DFT results

BP in P6₃/mmc, #194 by DFT (LDA) -> mean density of states in a window of roughly ±0.2 eV centred on EF 0.264 states/eV per atom, average electron speed at the Fermi level 10.37 10⁵ m/s
MgZnSi₂O₆ in Cm, #8, +2% uniaxial deformation along [010], cell otherwise fixed by DFT-PBEsol (remark: doubtful) -> direction-averaged hole mass mh (harmonic mean) 2.323 m_0
Ti₂NbN₃ in P-3m1, #164 by PET-OMat-S (machine-learned potential) -> Voigt–Reuss–Hill shear modulus 129.8 GPa, Hill Young's modulus EH 335.5 GPa, elastic stiffness coefficient c11 431.4 GPa, elastic stiffness coefficient c12 161.4 GPa, elastic stiffness coefficient c13 211.6 GPa, elastic stiffness coefficient c33 397.0 GPa
Sr6Mn3SnO14 in Amm2 by DFT (r2SCAN) -> net spin moment 0.38 Bohr magnetons per atom
ScAlN₂ in P4/mmm, #123, +1.6% (100) biaxial strain by r²SCAN+D3(BJ) -> ΔE vs. the undeformed cell 8.785 meV per atom, average in-plane stress (tensile positive) 8.671 GPa
CsCl-type TiCo by DFT-PBE (remark: doubtful) -> a-axis length 2.971 Å, D_calc 6.765 g/cm3, mean nearest-neighbour distance 2.573 Å, shortest Ti nearest-neighbour distance 2.573 Å, maximum distance from Ti to its first-shell neighbors 2.573 Å; vs measured: a = 2.99 Å (A2, probably ordered as B2 type)
Si₅CGe₄ in R3m, #160 by PET-OMAD-S (machine-learned potential) -> cell volume per atom 18.9 Å³ per atom
ZrTi₄V₂N₇ in R3m, #160 by DFT-PBE -> a-axis length 3.014 Å, c lattice constant 51.72 Å, D_calc 5.911 g/cm3, mean nearest-neighbour distance 2.114 Å
cubic CaZrO3 in Pm-3m, started as Pm-3m by GW (G0W0@PBE) -> calculated energy band gap 4.76 eV
Fe4Co5Ni in P4/mmm, +3% uniaxial strain along [100] by revTPSS -> net spin moment 2.06 Bohr magnetons per atom
monoclinic BaBiO₃ in C2/m, #12, +2.25% [100]/[010] shear strain by DFT-PBE -> ΔE vs. the undeformed cell 0.997 meV per atom, τ 0.828 GPa
Pb2TeS in P4/mmm by PET-OMat-S (machine-learned potential) -> cell volume per atom 31.5 Å³ per atom